{"compound": "α-oxygen (O)", "method": "r2SCAN+D3(BJ)+SOC", "highest spin moment of any atom [Bohr magnetons]": 0.831, "largest single-atom μ_orb (magnitude) [Bohr magnetons]": 0.001}
{"compound": "Co2GeS4", "space_group": "I-42m", "method": "DFT (r2SCAN)", "highest spin moment of any atom [Bohr magnetons]": 2.243}
{"compound": "cobalt monoxide", "space_group": "Cmc2_1", "method": "hybrid DFT (HSE06)", "remark": "doubtful: it relaxed to a cell whose proportions differ from the given one's by over 8%", "highest spin moment of any atom [Bohr magnetons]": 2.561, "measured": "CoO (NaCl type): ordered moment = 3.8 μB (for Co, low temperature, type 2 structure, moment 11.5 deg from [001], neutron diffraction)"}
{"compound": "ZnFeSe2", "space_group": "P-4m2", "method": "hybrid DFT (HSE06)", "remark": "not the ground state", "highest spin moment of any atom [Bohr magnetons]": 3.566}
{"compound": "ZrNiF6", "space_group": "Fm-3m", "system": "(001) biaxial strain, ε_∥ = +1.5%, ε_⊥ = 0", "method": "hybrid DFT (HSE06)", "highest spin moment of any atom [Bohr magnetons]": 1.827, "E_strained − E_unstrained [meV/atom]": 5.022, "half-trace of the in-plane stress tensor (compression negative) [GPa]": 3.161}
{"compound": "L12 PtFe3", "method": "hybrid DFT (HSE06)", "highest spin moment of any atom [Bohr magnetons]": 3.314, "measured": "ordered moment = 2.7 μB (Cu3Au type, for Fe, 4.2 K, atomically ordered)"}
{"compound": "FeInB2O6", "space_group": "R-3", "method": "hybrid DFT (HSE06)", "remark": "not the ground state", "highest spin moment of any atom [Bohr magnetons]": 4.248}
{"compound": "Zn3MnTe4", "space_group": "P-42m", "system": "+0.8% biaxial strain parallel to (110)", "method": "DFT (LDA)", "highest spin moment of any atom [Bohr magnetons]": 4.664}